First-principles data

According to r²SCAN, a regular C-C bond with an added H atom near the SiO2/polar-face 4H-SiC interface (model 4) (in the 4H-SiC, 1.1 Å away from interface 1 with SiO2, Si face (0001)) (remark: one site in one model; the same calculation in HSE06 missed its lab check) has a thermodynamic transition level ε(0/-1) relative to the 4H-SiC valence band maximum of 1.91 eV.